We ran r2SCAN ΔSCF on r2SCAN+rVV10 geometries on a surface Al atom (bonded to 3 N; 2.0 Å below the adsorbate-free surface's top heavy atom) beside intact adsorbed SiH2Cl2 on AlN (0001) face with adsorbed fluorine (F/top-layer Al atomic ratio = 0.75) (adsorbed at an areal density of 1.00/nm²) (remark: its lab check passed, but had no case like this; the slab has an unscreened polarization field; the slab's own field lowers the top's lines by roughly 0.55 eV against the substrate's; at best metastable, as a reacted form is lower; a bond of the surface opens) and found that its Al 2p3/2 relative binding energy (substrate line set to zero) is 0.69 eV and its initial-state component of the Al 2p3/2 binding energy shift with respect to the substrate line is 0.48 eV.

When a surface Al atom (bonded to 3 O, and to S of the adsorbate; 0.4 Å above the adsorbate-free surface's top heavy atom) beside adsorbed atomic S on pristine α-Al$_{2}$O$_{3}$(0001) (adsorbed at an areal density of 0.73/nm²) is calculated with r2SCAN ΔSCF on r2SCAN+rVV10 geometries (remark: its lab check passed, but had no case like this), the Al 2p3/2 relative binding energy (substrate line set to zero) is 0.13 eV, the initial-state component of the Al 2p3/2 binding energy shift with respect to the substrate line is -0.05 eV and the core-hole screening contribution to the Al 2p3/2 BE shift relative to the substrate signal is 0.18 eV.